DFT results

We ran LDA on oxygen substituting for nitrogen (next to 4 Ge) in ordered Sn₀.₅Ge₂.₅N₄ [R3̄m] (1 in 16) and found that its a is 5.867 angstrom, its lattice constant c is 14.73 angstrom, its doped-site bond distance d_avg, averaged over the 4 nearest neighbours is 2.077 angstrom and its change in cell volume per atom is 1.620 %. We ran GGA-PBEsol on Co substituting for Pd in Pd [Fm-3m] (1 in 27) and found that its a is 3.864 angstrom, its doped-site bond distance d_avg, averaged over the 12 nearest neighbours is 2.700 angstrom and its change in cell volume per atom is -0.677 %. When silicon substituting for indium (site 3 of 4) in ordered InSe₀.₇₅S₀.₂₅ [P3m1] (1 in 16) is calculated with PBE+D3(BJ), the a is 4.009 angstrom, the lattice constant c is 16.26 angstrom, the doped-site bond distance d_avg, averaged over the 4 nearest neighbours is 2.308 angstrom and the change in cell volume per atom is -0.803 %. When Hf₂N₂S [P6₃/mmc] is calculated with GGA-PBEsol, the a is 3.557 angstrom and the lattice constant c is 12.63 angstrom.